Simulation summary

Compound; Space group; Case; Theory; Remark; Result
Al10 Cu1 Ni8 Rh1; I4/mmm, no. 139; biaxially strained by +4.5% in the (001) plane, cell otherwise fixed; BEEF-vdW; -; density of states within about 0.4 eV of the Fermi level 0.452 states/eV per atom
Ga1 Ge1 Mn1; P4/nmm, no. 129; spin-paired calculation; DFT-r2SCAN; -; density of states within about 0.4 eV of the Fermi level 0.773 states/eV per atom
C2 In12 N1 P3; P1, no. 1; (001) biaxial strain, ε = -1.2%; DFT-PBEsol; -; "density of states within about 0.4 eV of the Fermi level 0.273 states/eV per atom; energy relative to the unstrained cell 1.607 meV/atom; mean in-plane stress, positive in tension -1.109 GPa"
Ge1 S2; Pa-3, no. 205; -; HSE06+D3(BJ); -; density of states within about 0.4 eV of the Fermi level 0.187 states/eV per atom
H2 Mn1; I4/mmm, no. 139; -; DFT-r2SCAN; not the ground state; "density of states within about 0.4 eV of the Fermi level 0.256 states/eV per atom; largest spin moment on one atom 3.376 μB; orbital moment of the most magnetic element 0.005 μB"
S3 Se1 V1 W1; P3m1, no. 156; pressure: 4 GPa; rVV10; -; "density of states within about 0.4 eV of the Fermi level 0.297 states/eV per atom; spin polarisation near the Fermi level -30.68 %; largest spin moment on one atom 0.739 μB"
Ge2 Sb1 Se1 Te2; Pm, no. 6; -; rVV10; -; "density of states within about 0.4 eV of the Fermi level 0.268 states/eV per atom; shear modulus (Hill average) 10.77 GPa; Young's modulus (Hill average) 28.06 GPa; Poisson's ratio (Hill average) 0.303"
Cr1 O6 Sb2; P42/mnm, no. 136; -; DFT-r2SCAN; -; "density of states within about 0.4 eV of the Fermi level 0.206 states/eV per atom; spin polarisation near the Fermi level -3.65 %; largest spin moment on one atom 2.917 μB"
4H(a)-TaSe2; -; -; rev-vdW-DF2; -; density of states within about 0.4 eV of the Fermi level 0.678 states/eV per atom
Sc6IrCo5; Cmmm; -; MS-PBEl; -; "density of states within about 0.4 eV of the Fermi level 0.425 states/eV per atom; spin polarisation near the Fermi level 11.41 %; largest spin moment on one atom 0.944 μB"
CuPtAl12; R-3; -; DFT-HSE06; -; density of states within about 0.4 eV of the Fermi level 0.297 states/eV per atom
Ag3 Ba3 Cd2 Ge6 In1; F222, no. 22; -; SCAN+rVV10; -; density of states within about 0.4 eV of the Fermi level 0.257 states/eV per atom
Ta4CoNi; Cmme; -; DFT-r2SCAN; -; density of states within about 0.4 eV of the Fermi level 0.855 states/eV per atom
C1 Cr4 P3; C2, no. 5; pressure: 8 GPa; DFT-PBEsol; -; density of states within about 0.4 eV of the Fermi level 0.635 states/eV per atom
Pt2CoPdNi4Si4; Amm2; +0.5% biaxial strain in the (001) plane; DFT-PBEsol; -; "density of states within about 0.4 eV of the Fermi level 0.366 states/eV per atom; energy relative to the unstrained cell 0.632 meV/atom; mean in-plane stress, positive in tension 1.619 GPa"
Pu1 Tl3; Pm-3m, no. 221; -; DFT (LDA); -; "density of states within about 0.4 eV of the Fermi level 1.740 states/eV per atom; largest spin moment on one atom 5.265 μB"
TaV3Co4Si4; Pm; -; WC; -; density of states within about 0.4 eV of the Fermi level 0.690 states/eV per atom
Ge12 Pb3 Sn1; Pm, no. 6; -; DFT-r2SCAN; -; density of states within about 0.4 eV of the Fermi level 0.086 states/eV per atom
As1 Zr3; I-4, no. 82; lattice parameters set to Zr3Sb values; BEEF-vdW; -; density of states within about 0.4 eV of the Fermi level 0.929 states/eV per atom
Ge2 Ta1; Pnma, no. 62; -; DFT-r2SCAN; -; density of states within about 0.4 eV of the Fermi level 0.431 states/eV per atom
Fe1 Mg1 Pd1 Pt1; Pmma, no. 51; Pmma-type order, 75% pairs of dissimilar atoms; TM; -; "density of states within about 0.4 eV of the Fermi level 0.587 states/eV per atom; spin polarisation near the Fermi level -56.85 %; largest spin moment on one atom 3.139 μB"
Te8 Ti1 W1 Zr2; C2/m, no. 12; (100) biaxial strain, ε = -1.5%; MGGAC; -; density of states within about 0.4 eV of the Fermi level 0.498 states/eV per atom
Ir1 Rh1 V3; I4mm, no. 107; -; optPBE-vdW; -; density of states within about 0.4 eV of the Fermi level 1.028 states/eV per atom
Ni1 Pt2 Zr1; I4/mmm, no. 139; -; BEEF-vdW; -; density of states within about 0.4 eV of the Fermi level 0.750 states/eV per atom